Calculated properties

formula  symmetry  system  measured  theory  result
HfMoN2  P-6m2  (11-20) surface, 5.9 Å film  -  PBE  work function 3.94 eV
Ge<sub>3</sub>Si<sub>3</sub>N<sub>8</sub>  C2  V<sub>Ge</sub><sup>0</sup> (site 1 of 2), 28-atom supercell  -  optB88-vdW  net spin moment of the cell 4 μB; largest spin moment on one atom 0.584 μB
t-ZrO<sub>2</sub>  -  (101)-oriented surface, film thickness 5.9 Å  ZrO2 (phase not stated): electron affinity 2.5 eV  PBEsol  electron affinity 3.05 eV
YTaO<sub>4</sub>  I-4m2  (100)-oriented surface, film thickness 6.0 Å  -  PBE  ionization potential 5.60 eV